DFT results

We ran r²SCAN on the (110) surface of BaTl2O in P4/nmm and found that its surface energy is 0.3 J/m2.
When the (012) facet of molybdic oxide (MoO₃) in Pc, no. 7 is calculated with r²SCAN, the surface energy is 0.3 J/m2.
When the (100) surface of Li3Nd2(BO3)3 in P21/c is calculated with r²SCAN+rVV10, the surface energy is 1.1 J/m2.
We ran r²SCAN on SrPt₄P₆(101) in C2/c, no. 15 (remark: may be polar) and found that its surface energy is 1.5 J/m2.
When the (11-1) facet of chromium orthoniobate (CrNbO₄) in P2/c, no. 13 is calculated with r²SCAN+U, the surface energy is 1.2 J/m2.
When Cs₄Te₃S₃(011) in P1, no. 1 is calculated with r²SCAN+rVV10, the surface energy is 0.3 J/m2.
When Cs₂Rb₈Cr₁₁Te₁₆(01-1) in P1, no. 1 is calculated with r²SCAN (remark: perhaps lowered by a distortion), the surface energy is 0.2 J/m2.
When Y₃GaN(100) in Pm-3m, no. 221 is calculated with r²SCAN, the surface energy is 1.1 J/m2.
When Nb₅TcNi₂B₆(113) in Amm2, no. 38 (spin-paired calculation) is calculated with r²SCAN, the surface energy is 3.1 J/m2.
We ran r²SCAN on the (100) surface of Li2In3Ge3 in Imm2 and found that its surface energy is 0.7 J/m2.
We ran r²SCAN on the (131) surface of Al5RhTe3O18 in Cmm2 and found that its surface energy is 1.6 J/m2.
We ran r²SCAN on Ti₄TaN₅(10-17) in P6₃/mmc, no. 194 and found that its surface energy is 2.2 J/m2.